At the r2SCAN+rVV10 level, the band of the umbrella of CH3 bonded to N (2 modes per cell) at the reacting site after the step O-H* + SiMe3(NMe2) → O-SiMe2(NMe2)* + CH4 on amorphous SiO2 with 4.1 OH per nm² (1.5 nm² cell) (remark: not checked against measurements; one small patch, and a learned potential made the glass; noisy force constants; the product may have lower forms) shows an IR band intensity per simulation cell (electric field along the surface normal) of 1.0 km/mol. At the PBEsol level, the band of the Si-H stretch of SiH bonded to three Si (one mode per cell) at the reacting site after the step AsH3(g) → AsH2* + H* (at the two atoms of one dimer (bare Si and bare Si)) on clean Si(001)-(2×1) surface (2.4 nm² cell) (remark: not checked against measurements; the product may have lower forms; rough, from few k-points) shows a sum of the two in-plane components of the infrared intensity per cell of 17 km/mol.